Simulation summary

orthorhombic CsAl₂I₇ (Pnma, orthorhombic)
functional: HSE06
computed bandgap energy: 3.83 eV

ZnGeAsP (I212121)
functional: HSE06
computed bandgap energy: 1.67 eV

tetragonal CaFe₂ScN₃ (P4₂/mmc, tetragonal)
functional: r2SCAN
computed bandgap energy: 0.09 eV

trigonal LiAlW₂N₄ (P-3m1, trigonal)
functional: HSE06
computed bandgap energy: 0.91 eV

tetragonal MgZn₃Se₄ (I-42m, tetragonal)
functional: HSE06
computed bandgap energy: 2.62 eV

monoclinic Ba₅Ti₄Ge(BO₃)₁₀ (C2/c, monoclinic)
functional: HSE06
computed bandgap energy: 4.39 eV

In4C3PH11F12 (Cm)
functional: HSE06
computed bandgap energy: 3.75 eV

orthorhombic calcium fluoride (Fddd, orthorhombic)
functional: an optimally tuned hybrid
computed bandgap energy: 11.06 eV
experimental value: CaF2 (Fm-3m): band gap 12.0 eV (298 K)

Ge2MoO7 (P21)
functional: r2SCAN+rVV10
computed bandgap energy: 1.48 eV

WBe2C2 (P63/mmc)
functional: r2SCAN
computed bandgap energy: 0.09 eV

CuMoO3 (C2/c)
functional: r2SCAN+U
computed bandgap energy: 0.00 eV

trigonal SrY₂SnTe₂ (P-3m1, trigonal)
functional: r2SCAN
computed bandgap energy: 0.00 eV

tetragonal Cs₂MgTe₂ (P-4m2, tetragonal)
functional: HSE06
computed bandgap energy: 2.00 eV

orthorhombic Pd₃Te₂ (Pnn2, orthorhombic)
functional: r2SCAN+rVV10
computed bandgap energy: 0.00 eV

tetragonal beryllium phosphide (I4₁/acd, tetragonal)
functional: HSE06
computed bandgap energy: 1.49 eV

monoclinic Ag₂RhSiSe₅ (C2/m, monoclinic)
functional: r2SCAN+rVV10
computed bandgap energy: 0.40 eV